Computed values

| Crystal | Symmetry | System | Theory | Remark | Surface energy [J/m²] |
|---|---|---|---|---|---|
| CdHg2Ag2Te4(100) surface | I-42m, no. 121 | - | r²SCAN+rVV10 | - | 0.40 |
| SnMg6Ca3GeSi3(11-21) surface | P6_3, no. 173 | - | r2SCAN | may be polar | 0.96 |
| K2Hg2CdS4 | Pbcn | (100) surface | r²SCAN+rVV10 | - | 0.36 |
| Sr2BaPN(10-10) surface | P6_3/mmc, no. 194 | - | r2SCAN | perhaps lowered by a distortion | 1.09 |